First-principles data

We ran RPBE//rev-vdW-DF2 on the reaction Ru(CH3)Cp(CO)2* → RuCp(CO)2* + CH3* on Ru(0001) precovered with 10.1 O per nm² (1.59 nm² cell) (remark: any barrier to entering the layer is left out; the top lies below the separated reactants or products) and found that its E<sub>a</sub>,app (from the gas-phase reactant) is 1.44 eV.
When the reaction Ir(MeCp)(chd)* → Ir(cyclo[C(CH2)CHCHCHCH])(chd)* + H* on Ir(211) precovered with 7.7 O per nm² (1.82 nm² cell, chd: 1,3-cyclohexadiene) is calculated with optB88-vdW//rev-vdW-DF2 (remark: the same calculation in rev-vdW-DF2 missed its lab check on clean surfaces' barriers), the E<sub>a</sub>,app (from the gas-phase reactant) is -1.01 eV.
We ran RPBE//rev-vdW-DF2 on the dissociation of adsorbed HCOOH into adsorbed HCOO and H on N(CH<sub>3</sub>)<sub>2</sub>-precovered Mo(110) (4.5 N(CH<sub>3</sub>)<sub>2</sub> per nm²) (surface cell area 1.12 nm²) (remark: the barrier may be too high, as the path starts above the reactants' lowest state; the layer rearranges into a higher form than its reference, and a lower one may exist; any barrier to entering the layer is left out) and found that its E<sub>a</sub>,app (from the gas-phase reactant) is 0.60 eV.
When the dissociation of adsorbed CH<sub>3</sub>OH into adsorbed CH<sub>3</sub>O and H on CO-precovered Rh(211) (9.4 CO per nm²) (surface cell area 1.07 nm²) is calculated with r²SCAN+rVV10//rev-vdW-DF2 (remark: the same calculation in rev-vdW-DF2 missed its lab check on clean surfaces' barriers; the layer rearranges into a higher form than its reference, and a lower one may exist; any barrier to entering the layer is left out; the slab's lower magnetic state isn't used), the E<sub>a</sub>,app (from the gas-phase reactant) is -0.01 eV.